First-principles data

formula	case	method	remark	result
polar orthorhombic (Pca21) HfO2 with Lu on 12.5% of the cation sites and Ta on 12.5% of the cation sites	cell relaxed to zero stress, single Hf24Lu4Ta4O64 SQS, all units switched together through Pbcm, oxygen penetrating the cation planes	r²SCAN+rVV10	not checked against measurements	switching barrier 157.4 meV per formula unit; energy of the reversed state relative to the start, with the dopants left in place 0.0 meV per formula unit; spontaneous polarization (half the charge switched along c) 67.8 μC/cm²
wurtzite GaN with Gd on 8.33% of the cation sites	(0001) film at +3% biaxial strain, one quasi-random Ga44Gd4N48 cell, uniform polarization reversal through the layered hexagonal structure	r²SCAN+rVV10	not checked against measurements	switching barrier 380.5 meV per formula unit; energy of the reversed state relative to the start, with the dopants left in place 0.5 meV per formula unit
Y,Si-codoped polar orthorhombic (Pca2_1) HfO2 with Y on 12.5% and Si on 6.25% of the cation sites and compensating vacancies on 3.12% of the O sites	cell relaxed to zero stress, single Hf26Y4Si2O62 SQS, all units switched together through Pbcm, oxygen penetrating the cation planes	HSE06 on r²SCAN+rVV10 geometries	not checked against measurements; the polar phase is strongly distorted	switching barrier 213.9 meV per formula unit
yttrium-doped ZrO2 in the polar Pca2_1 phase, Y on 6.25% of cation sites with compensating V_O on 1.56% of O sites	(111) film, 0% biaxial strain, Zr30Y2O63 SQS cell, homogeneous polarization switching via Pbcm with O crossing the cation planes	HSE06 on r²SCAN+rVV10 geometries	not checked against measurements	switching barrier 164.9 meV per formula unit
wurtzite GaN with In on 8.33% of the cation sites	stress-free, one quasi-random Ga44In4N48 cell, uniform polarization reversal through the layered hexagonal structure	r²SCAN	not checked against measurements	switching barrier 477.8 meV per formula unit; energy of the reversed state relative to the start, with the dopants left in place 0.0 meV per formula unit; spontaneous polarization (half the charge switched along c) 130.7 μC/cm²
yttrium-doped Hf0.5Zr0.5O2 in the polar Pca2_1 phase, Y on 6.25% of cation sites with compensating V_O on 1.56% of O sites	fully relaxed at zero stress, one Hf15Zr15Y2O63 special quasirandom structure, uniform switching path that exchanges the polar and spacer layers	r²SCAN	not checked against measurements	switching barrier 48.1 meV per formula unit; energy of the reversed state relative to the start, with the dopants left in place 16.0 meV per formula unit; spontaneous polarization (half the charge switched along c) 46.6 μC/cm²
gadolinium-doped Hf0.5Zr0.5O2 in the polar Pca2_1 phase, Gd on 6.25% of cation sites with compensating V_O on 1.56% of O sites	(111) film, -2% biaxial strain, Hf15Zr15Gd2O63 SQS cell, homogeneous polarization switching with polar and spacer layers interchanged	DFT-LDA	not checked against measurements	switching barrier 39.5 meV per formula unit; energy of the reversed state relative to the start, with the dopants left in place 21.9 meV per formula unit; spontaneous polarization (half the charge switched along c) 54.9 μC/cm²
polar Pca2₁ phase of ZrO2 with 6.25 cat.% Si	film orientation (111), -1% biaxial strain, single quasi-random Zr30Si2O64 supercell, lowest unconstrained path located for switching 32 formula units	HSE06 on r²SCAN+rVV10 geometries	not checked against measurements; the path passes a structure below both polar states	switching barrier 2.8 meV per formula unit
strontium-doped HfO2 in the polar Pca2_1 phase, Sr on 3.12% of cation sites with compensating V_O on 1.56% of O sites	film orientation (111), 0% biaxial strain, single quasi-random Hf31SrO63 supercell, lowest unconstrained path located for switching 32 formula units	DFT-LDA	not checked against measurements	switching barrier 50.7 meV per formula unit
wurtzite GaN with charge-compensating vacancies on 2.08% of cation sites and 2.08% of N sites	zero stress, Ga47N47 supercell, lowest-energy unconstrained polarization switching path found for 48 formula units	GGA-PBEsol	not checked against measurements	switching barrier 97.1 meV per formula unit
noncentrosymmetric orthorhombic Pca2₁ polymorph of Hf0.5Zr0.5O2	film orientation (001), +2% biaxial strain, single quasi-random Hf16Zr16O64 supercell, lowest unconstrained path located for switching 32 formula units	HSE06 on r²SCAN+rVV10 geometries	not checked against measurements; the path passes a structure below both polar states; its saddle is one of uniform reversal	switching barrier 10.0 meV per formula unit
ZrO2 in the polar orthorhombic Pca2_1 structure with V replacing 12.5% of the cations and 3.12% of the cation sites left empty for charge compensation	stress-free, single Zr27V4O64 special quasirandom structure, collective polarization reversal through the nonpolar tetragonal intermediate	DFT-LDA	not checked against measurements; the tetragonal structure is distorted	switching barrier 76.5 meV per formula unit; energy of the reversed state relative to the start, with the dopants left in place 45.3 meV per formula unit; spontaneous polarization (half the charge switched along c) 44.4 μC/cm²
polar orthorhombic (Pca21) Hf0.5Zr0.5O2 with La on 6.25% of the cation sites and compensating vacancies on 1.56% of the O sites	(001) film at -2% biaxial strain, one quasi-random Hf15Zr15La2O63 cell, uniform polarization reversal with oxygen crossing the cation planes, through Pbcm	r²SCAN+rVV10	not checked against measurements	switching barrier 128.9 meV per formula unit; energy of the reversed state relative to the start, with the dopants left in place 4.6 meV per formula unit; spontaneous polarization (half the charge switched along c) 63.7 μC/cm²
wurtzite GaN containing 8.33 at.% lutetium relative to total cations	film orientation (0001), 0% biaxial strain, single quasi-random Ga44Lu4N48 supercell, lowest unconstrained path located for switching 48 formula units	r²SCAN	not checked against measurements	switching barrier 101.4 meV per formula unit
wurtzite Al0.67Sc0.33N with Lu on 16.7% of the cation sites	stress-free, one quasi-random Al24Sc16Lu8N48 cell, lowest unconstrained path found for polarization reversal in 48 formula units	HSE06 on r²SCAN+rVV10 geometries	not checked against measurements	switching barrier 42.1 meV per formula unit
wurtzite AlN with Ge on 6.25% of the cation sites and compensating vacancies on 2.08% of the cation sites	stress-free, one quasi-random Al44Ge3N48 cell, uniform polarization reversal through the layered hexagonal structure	DFT-LDA	not checked against measurements	switching barrier 193.0 meV per formula unit; energy of the reversed state relative to the start, with the dopants left in place 1.8 meV per formula unit; spontaneous polarization (half the charge switched along c) 135.7 μC/cm²
La,Y-codoped polar orthorhombic (Pca2_1) Hf0.5Zr0.5O2 with La on 3.12% and Y on 3.12% of the cation sites and compensating vacancies on 1.56% of the O sites	stress-free, single Hf15Zr15LaYO63 special quasirandom structure, collective polarization reversal through the nonpolar tetragonal intermediate	HSE06 on r²SCAN+rVV10 geometries	not checked against measurements	switching barrier 50.5 meV per formula unit
polar Pca2₁ phase of Hf0.5Zr0.5O2 with 6.25 cat.% Ti	film orientation (111), -2% biaxial strain, single quasi-random Hf15Zr15Ti2O64 supercell, lowest unconstrained path located for switching 32 formula units	r²SCAN+rVV10	not checked against measurements	switching barrier 25.1 meV per formula unit
magnesium-doped HfO2 in the polar Pca2_1 phase, Mg on 6.25% of cation sites with compensating V_O on 3.12% of O sites	fully relaxed at zero stress, one Hf30Mg2O62 special quasirandom structure, uniform switching path that exchanges the polar and spacer layers	r²SCAN+rVV10	not checked against measurements; another path to the same state is lower	switching barrier 117.8 meV per formula unit
polar orthorhombic (Pca21) HfO2 with Sm on 6.25% of the cation sites and compensating vacancies on 1.56% of the O sites	stress-free, one quasi-random Hf30Sm2O63 cell, uniform polarization reversal through the tetragonal structure	r²SCAN+rVV10	not checked against measurements; the tetragonal structure is distorted	switching barrier 72.3 meV per formula unit; energy of the reversed state relative to the start, with the dopants left in place 29.6 meV per formula unit; spontaneous polarization (half the charge switched along c) 48.8 μC/cm²
wurtzite AlN with Mg on 8.33% of the cation sites and Hf on 8.33% of the cation sites	stress-free, one quasi-random Al40Mg4Hf4N48 cell, uniform polarization reversal through the layered hexagonal structure	DFT-LDA	not checked against measurements	switching barrier 118.9 meV per formula unit; energy of the reversed state relative to the start, with the dopants left in place 4.1 meV per formula unit; spontaneous polarization (half the charge switched along c) 124.6 μC/cm²
barium-doped HfO2 in the polar Pca2_1 phase, Ba on 3.12% of cation sites with compensating V_O on 1.56% of O sites	(001) film, +2% biaxial strain, Hf31BaO63 SQS cell, homogeneous polarization switching via Pbcm with O crossing the cation planes	HSE06 on r²SCAN+rVV10 geometries	not checked against measurements	switching barrier 197.9 meV per formula unit
Al,Ce-codoped polar orthorhombic (Pca2_1) HfO2 with Al on 6.25% and Ce on 3.12% of the cation sites and compensating vacancies on 1.56% of the O sites	stress-free, single Hf29Al2CeO63 special quasirandom structure, collective polarization reversal through the nonpolar tetragonal intermediate	HSE06 on r²SCAN+rVV10 geometries	not checked against measurements; the tetragonal structure is distorted	switching barrier 40.1 meV per formula unit
calcium-doped HfO2 in the polar Pca2_1 phase, Ca on 3.12% of cation sites with compensating V_O on 1.56% of O sites	film orientation (111), +3% biaxial strain, single quasi-random Hf31CaO63 supercell, lowest unconstrained path located for switching 32 formula units	r²SCAN	not checked against measurements	switching barrier 16.6 meV per formula unit
polar orthorhombic (Pca21) Hf0.5Zr0.5O2 with In on 3.12% of the cation sites and Ta on 3.12% of the cation sites	fully relaxed at zero stress, one Hf15Zr15InTaO64 special quasirandom structure, uniform switching path that exchanges the polar and spacer layers	GGA-PBEsol	not checked against measurements; another path to the same state is lower	switching barrier 86.3 meV per formula unit
gallium-doped HfO2 in the polar Pca2_1 phase, Ga on 18.8% of cation sites with compensating V_O on 4.69% of O sites	unstressed, one Hf26Ga6O61 SQS, +P to −P along the lowest unconstrained path located, 32 f.u. switched	HSE06 on r²SCAN+rVV10 geometries	not checked against measurements	switching barrier 87.1 meV per formula unit
Zn-Zr co-doped wurtzite GaN with 16.7% Zn and 16.7% Zr on the cation sites	unstressed, one Ga32Zn8Zr8N48 SQS, +P to −P along the lowest unconstrained path located, 48 f.u. switched	HSE06 on r²SCAN+rVV10 geometries	not checked against measurements	switching barrier 77.1 meV per formula unit
polar orthorhombic (Pca21) ZrO2 with Ga on 3.12% of the cation sites and F on 1.56% of the anion sites	stress-free, one quasi-random Zr31GaO63F cell, uniform polarization reversal with oxygen crossing the cation planes, through Pbcm	r²SCAN+rVV10	not checked against measurements	switching barrier 121.7 meV per formula unit; energy of the reversed state relative to the start, with the dopants left in place 0.1 meV per formula unit; spontaneous polarization (half the charge switched along c) 68.3 μC/cm²
polar orthorhombic (Pca21) HfO2 with Al on 6.25% of the cation sites and Ta on 6.25% of the cation sites	cell relaxed to zero stress, single Hf28Al2Ta2O64 SQS, all units switched together through Pbcm, oxygen penetrating the cation planes	r²SCAN+rVV10	not checked against measurements	switching barrier 157.9 meV per formula unit; energy of the reversed state relative to the start, with the dopants left in place 2.6 meV per formula unit; spontaneous polarization (half the charge switched along c) 74.1 μC/cm²
Y,Sc-codoped polar orthorhombic (Pca2_1) ZrO2 with Y on 3.12% and Sc on 3.12% of the cation sites and compensating vacancies on 1.56% of the O sites	cell relaxed to zero stress, single Zr30YScO63 SQS, all units switched together through Pbcm, oxygen penetrating the cation planes	r²SCAN+rVV10	not checked against measurements	switching barrier 133.0 meV per formula unit; energy of the reversed state relative to the start, with the dopants left in place 2.3 meV per formula unit; spontaneous polarization (half the charge switched along c) 66.3 μC/cm²
wurtzite Ga0.75Sc0.25N containing 2.08 at.% yttrium relative to total cations	unstressed, one Ga35Sc12YN48 SQS, +P to −P along the lowest unconstrained path located, 48 f.u. switched	r²SCAN+rVV10	not checked against measurements	switching barrier 93.0 meV per formula unit
wurtzite Al0.67Sc0.33N containing 8.33 at.% yttrium relative to total cations	film orientation (0001), 0% biaxial strain, single quasi-random Al28Sc16Y4N48 supercell, lowest unconstrained path located for switching 48 formula units	DFT-LDA	not checked against measurements	switching barrier 63.6 meV per formula unit